| formula | symmetry | system | functional | remark | result |
|---|---|---|---|---|---|
| CF$_3$CF$_2$CH$_2$⁺ (rearranged structure) + OH⁻ ion-pair channel of electron collisions with C$_2$F$_5$CH$_2$OH in the gas phase | - | parent molecule: 2,2,3,3,3-pentafluoro-1-propanol | r2SCAN-D4//ωB97X-D3(BJ) | not checked against measurements | thermochemical threshold energy at 0 K 10.24 eV |
| amorphous SiO$_2$ surface bearing 4.1 OH groups per nm² | - | reaction O-H* + ZnEt2 → O-ZnEt* + C2H6 (ZnEt2 = diethylzinc) at a full inhibitor layer of (dimethylamino)trimethylsilane (bound by SiMe3(NMe2) + H* → SiC3H9* + C2H7N; 2.8 per nm²), 1.45 nm² cell, gas at 10 Pa | transition-state theory on HSE06-D3(BJ)//r2SCAN+rVV10 | not checked against measurements; one patch of a glass that a learned potential made; the slab has a lower form; with estimated vibrations | log10 of the net rate per site in s⁻¹, ignoring competing reactions (150 °C) -8.1; log10 of the net rate per site in s⁻¹, ignoring competing reactions (250 °C) -6.9; log10 of the net rate per site in s⁻¹, ignoring competing reactions (350 °C) -6.0 |
| Si-terminated fluorite NiSi2(111) under a thin melt-quenched Al2O3 layer | - | layer of 50 atoms per nm², mean of 2 samples, cut with its top layer 0.78 Å above the next (Ni) layer, 151 Å² surface cell | r2SCAN + Boltzmann transport | this method missed its lab check on pure metals; a learned potential made the layer | diffuseness 1 - p of electron scattering (share of drift momentum lost, 0 if specular) 0.666; added resistivity times thickness per surface of a thick film 20.20 μΩ cm nm |
| outward diffusive transport of nitrogen at the aluminum termination of θ-CuAl$_2$(001) | - | 1.4 N atoms/nm², from its most stable site up to 2.15 Å deep to that on the surface | BEEF-vdW + harmonic transition-state theory on rescaled rev-vdW-DF2 geometries and vibrations | not checked against measurements | log10 of the rate constant in s⁻¹ (200 °C) 5.7; log10 of the rate constant in s⁻¹ (300 °C) 7.0; log10 of the rate constant in s⁻¹ (400 °C) 7.9 |
| clean m-HfO$_2$($\bar{1}$11) | - | one impact of a neutral 5 eV Cl atom, incident along the normal, aimed at a point 0.1 Å from the highest Hf atom, on a line that passes 1.69 Å from O at the top and 0.10 Å from Hf 0.9 Å below the top, slab at 0 K, depths below the host's highest atom, negative above it | r2SCAN molecular dynamics | one trajectory, not a mean | kinetic energy of the projectile (at 1.3 fs) 5.09 eV; kinetic energy of the projectile (at 13.2 fs) 5.21 eV; kinetic energy of the projectile (at 24.9 fs) 5.54 eV; kinetic energy of the projectile (at 36.2 fs) 5.86 eV; kinetic energy of the projectile (at 51 fs) 0.62 eV; kinetic energy of the projectile (at 53.2 fs) 0.05 eV |
| shorted BaTiO$_3$ FeCAP (P4mm phase, (001) orientation) with RuO$_2$-terminated SrRuO$_3$(001) on both sides | - | 17 cation planes thick, ending in BaO, cubic perovskite SrRuO3 strained to fit the film, abrupt single-domain model, with La in place of all the outermost cations at its top interface, polarized away from the top interface, reached by spontaneous reversal from the opposite polarity | r2SCAN+rVV10 | the same calculation in HSE06 missed its lab check; sensitive to spin; a band edge is near the Fermi level in r2SCAN+rVV10, so carriers may spill into the film | electron barrier (interface that the polarization points away from) 0.37 eV; electron barrier (interface that the polarization points toward) 0.14 eV; hole barrier (interface that the polarization points away from) 1.85 eV; hole barrier (interface that the polarization points toward) 2.09 eV |
| amorphous InGaZnO4 of low density (5.24 g/cm³) | - | In atom (neighbours O at 2.05, 2.06, 2.12, 2.16 and 2.20 Å; nearest metal Zn at 3.10 Å; 5.12 Å from the defect) at an O vacancy (charge +1; the missing O was bonded to 1 Ga and 2 Zn; nearest metals Ga at 1.5 Å, Zn at 1.8 Å, Zn at 2.1 Å, Zn at 3.4 Å and Ga at 3.6 Å) | LAK on r2SCAN geometries | a learned potential made the glass; this form is never the stable one in HSE06 | net s spin on the atom (in its PAW sphere) 0.003 electrons; net p spin on the atom (in its PAW sphere) 0.002 electrons; net d spin on the atom (in its PAW sphere) 0.001 electrons |
| one Sb atom on free-standing pristine monolayer 1H-WS2 | - | - | RPBE on r2SCAN+rVV10 geometries | the same calculation in r2SCAN+rVV10 missed its lab check | binding energy (at its deepest site, against the free atom, positive if bound) -0.09 eV; energy relative to the free atom (at the transition state for passing through) 8.57 eV |
| bare Cu(111) vs. methylated amorphous SiO$_2$ standing in for SiOCH, σ(Si-CH$_3$) = 2.8 nm⁻², σ(OH) = 1.4 nm⁻² | - | initial uptake of RuO4 after the inhibitor (dimethylamino)trimethylsilane (100 Pa; a full layer wherever it stays), precursor at 10 Pa | transition-state theory on rev-vdW-DF2//r2SCAN+rVV10 (no better than guessing on published processes) | this method missed its lab check on sticking probabilities; first steps on ideal surfaces, not a film's selectivity; one patch of a glass that a learned potential made; the limits are for a further step that takes 1 s or no time; the slab may have a lower form; this approach missed its lab check on selectivity; uptake on Cu(111) may be too high; uptake on SiOCH is rough | lower limit of log10 of the uptake rate on Cu(111) over that on SiOCH (250 °C) 11.5; lower limit of log10 of the uptake rate on Cu(111) over that on SiOCH (350 °C) 10.3; upper limit of log10 of the uptake rate on Cu(111) over that on SiOCH (250 °C) 12.7; upper limit of log10 of the uptake rate on Cu(111) over that on SiOCH (350 °C) 13.3 |
| reaction of the OH⁻ anion with SiF$_3$–OSi(OH)$_3$ (model compound for SiO$_2$) that cleaves the Si–O linkage in water | - | 3 further explicit waters, etchant at 1 mol/L, associative path | ωB97M-V/SMD//B3LYP-D4 | this method missed its lab check | Gibbs energy barrier at 25 °C (largest rise from the reactants or any minimum reached first) 69.9 kJ/mol; log10 of the Eyring rate per bond in s⁻¹ (25 °C, 1 mol/L of etchant) 0.5 |
| amorphous mixed oxide of indium, gallium and zinc in the atomic proportions 2:2:1 | - | Ga atom (bonded to 4 O; 2.51 Å from the defect) at interstitial H (charge -1; as a hydroxyl; nearest metals Ga at 2.5 Å, In at 2.7 Å, Ga at 3.2 Å, In at 3.2 Å and Ga at 3.5 Å) | DFT (r2SCAN) | not checked against measurements; a learned potential made the glass; it may ionize in a larger cell; metals trap two of the electrons, and in HSE06 such forms are almost never as stable as charge +1; includes a lasting rearrangement of the glass; without the cell's charged background, about 0.2 eV higher per unit of positive charge; with the core hole its sign may differ | initial-state Ga 1s binding-energy shift (relative to its element's mean in the defect-free film) 0.47 eV; initial-state Ga 1s binding-energy shift (relative to the same atom without the defect) 0.16 eV |
| CH3CHCH2 adsorbed on Si-terminated CoSi2(111) | - | - | rev-vdW-DF2 | this method missed its lab check on binding energies | harmonic free energy of adsorption at 10 Pa (200 °C) 0.68 eV; harmonic free energy of adsorption at 10 Pa (300 °C) 0.95 eV; harmonic free energy of adsorption at 10 Pa (400 °C) 1.22 eV |
| isolated neutral Mg–Tc diatomic system | - | lowest electronic state found, spin-unrestricted | scalar-relativistic ωB97M-V | unlike r2SCAN's | net number of unpaired spins (0.7 Å apart) 3; net number of unpaired spins (1.4 Å apart) 1 |
| isolated neutral Ti–Ni diatomic system | - | lowest electronic state found, classical scattering by the repulsive part of the potential, by centre-of-mass energy | scalar-relativistic CCSD(T) | not checked against measurements | momentum-transfer cross section (at 100 eV) 3.00 Å²; momentum-transfer cross section (at 300 eV) 1.85 Å²; momentum-transfer cross section (at 1000 eV) 1.01 Å²; momentum-transfer cross section (at 3000 eV) 0.520 Å² |
| slab model of the tetragonal Hf$_{0.5}$Zr$_{0.5}$O$_2$ (110) surface (P42/nmc, free-standing, 5 cation layers) | - | indexed on a 3.6 × 3.6 × 5.2 Å cell, Hf and Zr in alternate planes, bare | one-shot HSE06 on r2SCAN+rVV10 orbitals and geometries | not checked against measurements; the film left that phase as it relaxed, and what it became depends on the search | excess energy per surface area (mean of both faces, relative to the crystal) 1.142 J/m²; energy relative to the bulk monoclinic (P21/c) phase 499.9 meV per cation |
| single Ti adatom on a freestanding 1T-HfS$_2$ monolayer | - | - | r2SCAN+rVV10 | not checked against measurements | formation energy when neutral (from hcp Ti) 0.68 eV |
| one F atom replacing one O atom in amorphous In-Ga oxide (In:Ga atomic ratio 1:2) | - | mean over 4 sites with 2 Ga around the defect's anion, Fermi level at the conduction band minimum, against ½F2 and ½O2 | hybrid DFT (HSE06) | a learned potential made the glass; not checked against measurements; some sites trap no further electrons; some of its traps are shallow in r2SCAN, and may ionise in a larger cell | formation energy (charge -1) 1.19 eV |
| (2×1)-reconstructed Si(100) surface with one H per dimer atom, to which 1.7 HCl per nm² are then added | - | recoil ejection of SiH2 from the surface, kick along the outward normal to the group SiH2 as a whole, which has 2 Si-Si bonds to the surface and whose Si lies 1.82 Å below the highest atom, 1.18 nm² cell at 0 K, one trajectory after a recoil of 6.457 eV | r2SCAN molecular dynamics | - | gain in potential energy (at 8.46 fs) 0.92 eV; gain in potential energy (at 18.2 fs) 2.55 eV; gain in potential energy (at 29.19 fs) 3.94 eV; gain in potential energy (at 47.46 fs) 5.34 eV; gain in potential energy (at 83.46 fs) 5.40 eV; gain in potential energy (at 141.5 fs) 5.08 eV |
| bare copper(111) | - | AlCl3 adsorbed on a full inhibitor layer of butanethiol (bound by BuSH → C4H9S* + ½ H2; 6.1 per nm²), less one molecule per cell,, 1.48 nm² cell | optB88-vdW//r2SCAN+rVV10 | not checked against measurements; the adsorbed precursor has a lower state, perhaps behind a barrier | molecular adsorption energy (negative if bound) -0.65 eV |
| gas-phase reaction SeH(hmds) → Se + SiMe3(NHSiMe3) | - | hmds: bis(trimethylsilyl)amido | ωB97M(2)//PBE0-D3(BJ) | not checked against measurements; the products need a change of spin | activation enthalpy at 298 K (one step) 139.8 kJ/mol |
| one Na atom on free-standing pristine monolayer h-BN, at 4% biaxial tension | - | - | r2SCAN+rVV10 | not checked against measurements | barrier to pass through the sheet from where it lands 8.15 eV |
| reaction Si(CH3)2(N(C(CH3)(NCH3))(CH3))* → Si(CH3)(N(C(CH3)(NCH3))(CH3))* + CH3* on Ru(0001) | - | - | optB88-vdW//rev-vdW-DF2 | the same calculation in rev-vdW-DF2 missed its lab check | activation barrier from the adsorbed reactant 0.47 eV |
| β-SrSi$_2$ | I4$_1$/amd, tetragonal | r2SCAN structure | hybrid DFT (HSE06) | - | product ρλ of resistivity and mean free path (constant mean free path, along a) 20.8 ×10⁻¹⁶ Ω m²; product ρλ of resistivity and mean free path (constant mean free path, along c) 38.6 ×10⁻¹⁶ Ω m²; product ρλ of resistivity and mean free path (constant mean free path, from the conductivity's mean over directions) 24.6 ×10⁻¹⁶ Ω m² |
| the gas-phase insertion SiBr4 + SiH2 → SiH2BrSiBr3 | - | - | ωB97X-D3(BJ) | - | activation entropy at 298 K and 1 bar (from separated reactants, singlet path) -147.7 J/(mol K); zero-point contribution to the activation enthalpy (from separated reactants, singlet path) 9.3 kJ/mol |